First-principles data

Calculations on Ca3Pb2As2Se2 [P-3m1] with r2SCAN+rVV10 yield a net magnetization of 0.00 μB/atom. Calculations on β-PdBi2 with DFT (r2SCAN) yield a net magnetization of 0.00 μB/atom. Calculations on calcium palladium oxide (CaPdO2) [P4/mmm] with r2SCAN+rVV10 yield a net magnetization of 0.00 μB/atom. With DFT (r2SCAN), we obtain for sodium ruthenium oxide (NaRuO4) [I41/a] a net magnetization of 0.00 μB/atom. Calculations on SrPH [P21/m] with HSEsol yield a net magnetization of 0.00 μB/atom. Calculations on lanthanum iridium oxide (La31IrO48) [R-3] with hybrid DFT (HSE06) yield a net magnetization of 0.00 μB/atom. Calculations on ZnCl2 [P-3m1] with r2SCAN+rVV10 yield a net magnetization of 0.00 μB/atom. With r2SCAN+rVV10, we obtain for cesium lithium oxide (CsLiO) [P21/c] a net magnetization of 0.00 μB/atom. With DFT (r2SCAN), we obtain for radium barium oxide (Ra7Ba25O32) [R-3m] a net magnetization of 0.00 μB/atom. Calculations on Zr5Mo2Ge2C6 [P63/mmc] with DFT (r2SCAN) yield a net magnetization of 0.00 μB/atom. Calculations on hafnium vanadium germanide (HfVGe) [I4/mmm] with DFT (r2SCAN) yield a net magnetization of 0.00 μB/atom. With DFT (r2SCAN), we obtain for TaMo7Ge4Si12 [P4/mmm] a net magnetization of 0.00 μB/atom. Calculations on the Hf-Ni-Sn compound Hf2Ni2Sn [P42/mnm] with DFT-PBEsol yield a net magnetization of 0.00 μB/atom. Calculations on PbLu15W7TcO48 [P1] with r2SCANh yield a net magnetization of 0.00 μB/atom. Calculations on Ga9Ge2BiAs6 [Imm2] with DFT (r2SCAN) yield a net magnetization of 0.00 μB/atom. With DFT (r2SCAN), we obtain for rhenium gold aluminum silicide (Re2Au7Al2Si2) [I4/mmm] a net magnetization of 0.00 μB/atom.